Calculated properties

With LAK on r²SCAN geometries, we obtain for an O atom (bonded to 2 Ga and 1 Zn at 1.88 to 1.98 Å) in underdense amorphous InGaZnO4 of density 5.24 g/cm³ (defect-free, quenched sample 2) (remark: such values missed their lab check; a learned potential made the glass) a C_Q(¹⁷O) of 4.93 MHz.